First-principles data

Calculations on SrCaPt2Ga (Imm2) with PBEsol yield a density of states within about 0.2 eV of the Fermi level of 0.403 states/eV per atom.
With BEEF-vdW, we obtain for Sr<sub>4</sub>Cl<sub>3</sub>FAt<sub>4</sub> (I-42m) an energy of formation of -2.37 eV/atom.